Simulation summary

Calculations on L21 AlRu2Nb with DFT-PBEsol yield an electronic DOS in a window of about ±0.4 eV centered on the Fermi energy of 0.124 states/eV per atom.
Calculations on tetragonal WV2HfO10 [P4] (under an applied pressure of 10 GPa) with r2SCANh yield an E_onset (α = 10 μm⁻¹) of 4.180 eV, a reflectance R at λ = 589 nm of 18.00 %, a n(589 nm) of 2.474, an Im(ñ) at 589 nm of 0.000, a n(193 nm) of 2.109 and an Im(ñ) at 193 nm of 1.357.
With r2SCAN+SOC, we obtain for Hf2ZrTiN4 [Pmmm] an electronic DOS in a window of about ±0.2 eV centered on the Fermi energy of 0.358 states/eV per atom.
With LDA (VWN), we obtain for tetragonal ordered Ta2Se0.25S0.75 [I4mm] (under an applied pressure of 6 GPa) an electronic DOS in a window of about ±0.4 eV centered on the Fermi energy of 0.505 states/eV per atom.
With rSCAN, we obtain for trigonal Sn6Cu3Ag2Fe [P3m1] an electronic DOS in a window of about ±0.4 eV centered on the Fermi energy of 0.422 states/eV per atom, a spin polarization near E_F of -17.12 % and a largest local magnetic moment (spin contribution) of 2.541 μ_B.
With DFT (r2SCAN), we obtain for orthorhombic Co6TaTi5 [Cmmm] an electronic DOS in a window of about ±0.4 eV centered on the Fermi energy of 0.685 states/eV per atom, a spin polarization near E_F of 68.31 % and a largest local magnetic moment (spin contribution) of 1.419 μ_B.
Calculations on tetragonal SnZn8 [I4/mmm] (lattice fixed to that of Cu8Sn) with PET-OMat-S (machine-learned potential) yield an elastic stiffness coefficient c44 of 9.45 GPa and a ν_VRH of 0.441.
Calculations on Pb3HgTe4 [P4/mmm] (at 6 GPa) with hybrid DFT (HSE06) yield a calculated E_g of 0.0 eV.
With DFT-PBEsol, we obtain for rhombohedral CrPbF6 [R-3m] an E_form of -2.4 eV per atom.
Calculations on rhombohedral Ag2ScNaCl6 [R3] (under an applied pressure of 1.5 GPa) with DFT-PBEsol (remark: doubtful: two programs disagree under PBEsol) yield a hole effective mass (harmonic mean over directions) of 2.231 m0.
With PET-OMAD-S+D3(BJ) (machine-learned potential), we obtain for orthorhombic PtNa2S2 [Immm] (under uniaxial strain of -1.6% in the [010] direction) a volume of 18 Å³/atom.
With PET-OMat-S (machine-learned potential), we obtain for Ir4Zn5 [I4/mmm] a volume of 14 Å³/atom.